{"formula": "MoSi2-type Au2Al", "sg": "I4/mmm", "xc": "rev-vdW-DF2", "density of states within about 0.4 eV of the Fermi level [states/eV per atom]": 0.236}
{"formula": "Au₃In₄Sb₂", "sg": "P3m1", "case": "Ni_Au (next to 7 In and 1 Sb), site fraction 1/12", "xc": "r²SCAN", "density of states within about 0.4 eV of the Fermi level [states/eV per atom]": 0.336}
{"formula": "Pd₂AuZn₃", "sg": "P4/mmm", "case": "Ag_Pd, 12.5% Ag-doped", "xc": "r²SCAN+SOC", "density of states within about 0.4 eV of the Fermi level [states/eV per atom]": 0.304}
{"formula": "HfTi₄Se₈Te₂", "sg": "P-3m1", "case": "Zr_Ti (site 1 of 2), site fraction 1/12", "xc": "HISS", "density of states within about 0.4 eV of the Fermi level [states/eV per atom]": 0.227}